Computed values

WC gives cubic perovskite RbPbI3 (in the CsPbI3 lattice) an electron effective mass of 0.16 electron masses.

GFN1-xTB (tight binding) gives h-BN (P63/mmc) (+3.6% shear strain between [1-100] and [11-20]) an electron effective mass of 0.72 electron masses.

DFT-LDA gives Nb2O5 (Pmm2) an electron effective mass of 0.56 electron masses. When Nb2O5 (α) is measured, the electron mass is 4 m_e (oxygen-deficient, n-type, Seebeck effect).

AM05 gives LaYAl2O6 (I-42m) an electron effective mass of 0.61 electron masses.

DFT (PBEsol) predicts that GaAl2P3 (Imm2) (remark: doubtful) has an electron effective mass of 0.33 electron masses.

DFT (PBEsol) predicts that 15R-ZnS (R3m) (+3.38% shear strain between [1-100] and [0001]) has an electron effective mass of 0.17 electron masses. Experimentally, unstrained ZnS (phase not stated) has an electron mass of 0.28 m_e (300 K).

DFT (PBEsol) predicts that Ga2AlPAs2 (P3m1) ((11-20)-plane biaxial strain: +1.5%, cell clamped out of plane) has an electron effective mass of 0.06 electron masses.

GLLB-SC predicts that K3Cu3As2 (R-3m) (+3% biaxial strain in the (0001) plane) has an electron effective mass of 0.52 electron masses.